DFT results

| Compound | Space group | Theory | Result |
|---|---|---|---|
| monoclinic C₇H₆AgI₂NS | P2₁/c, no. 14 | r2SCAN+rVV10 | occupation n_1s per H atom 0.6; H 1s-band center vs. VBM (occupied states) -6.92 eV; occupation n_3p per S atom 3.6; S 3p-band center vs. VBM (occupied states) -5.03 eV; occupation n_5p per I atom 5.6; I 5p-band center vs. VBM (occupied states) -1.54 eV |
| monoclinic AuSO₄ | C2/c, no. 15 | r²SCAN | conduction-band effective mass 17.00 m_e |
| orthorhombic Sc₃HfZr₄ | Pmn2₁, no. 31 | r²SCAN | mean Bader basin volume V_Bader of Sc 14.7 Å3; mean Bader basin volume V_Bader of Hf 34.1 Å3; mean Bader basin volume V_Bader of Zr 27.7 Å3 |
| GdInI6 | C2 | r2SCAN+rVV10 | conduction-band mass along the layers 1.3 m_e; electron DOS mass m_de 1.5 m_e; effective density of states in the conduction band at 300 K 4.8e+19 per cm³; energy offset of the next same-spin conduction band 0.57 eV; energy offset to the CBM of the other spin channel 0.07 eV; effective mass of holes 1.4 m_e |
| tetragonal Sr₂Pt₄InGa₃ | P4̄m2, no. 115 | r²SCAN | width of the hyperbolic region 0.00 eV; avg. Im ε_inter for λ from 800 to 2500 nm 42 |
| rhombohedral Cs₄NiAs₂ | R3̄m, no. 166 | r2SCAN+rVV10 | conduction-band effective mass 2.90 m_e |
| cubic LiScNiSn | F4̄3m, no. 216 | r2SCAN+SOC | valence-band spin splitting 3 meV; spin splitting of the conduction band 2 meV |
| CaPd5Ge2 | Immm | r²SCAN | L* 81; CIELAB a* -2; b* value 3; CIELAB chroma C* 4 |
| rhombohedral CdIn₄P₄S | R3m, no. 160 | r2SCAN+rVV10 | distance between the nearest cadmium and phosphorus atoms 2.50 angstrom; distance between the nearest indium and sulfur atoms 2.50 angstrom; distance between the nearest indium and phosphorus atoms 2.53 angstrom |
| trigonal Zr₂CoCuGe₂ | P3m1, no. 156 | r²SCAN | occupation n_4s per Ge atom 1.4; germanium 4s band centre (filled states only, Fermi level at zero) -9.84 eV; occupation n_4p per Ge atom 3.2; germanium 4p band centre (filled states only, Fermi level at zero) -3.76 eV |
| orthorhombic Sr₂MgMoN₄ | Pmmn, no. 59 | r²SCAN | pressure coefficient of the band gap dE_g/dP 11.1 meV/GPa; calculated band-gap deformation potential dE_g/d ln V -1.07 eV; calculated V(∂E_g^dir/∂V) -0.98 eV; bulk modulus (K) 96.3 GPa |
| YSc2RhIn3Ge2 | Amm2 | r²SCAN | cell volume per atom 21 Å3/atom |